First-principles data

Compound; Space group; Functional; Calculated E_g [eV]
Hg3HfS2Cl6; P2_1/c, no. 14; HSE06; 4.04
AgZn3GaS5; P1, no. 1; DD-RSH-CAM with spin-orbit coupling; 3.54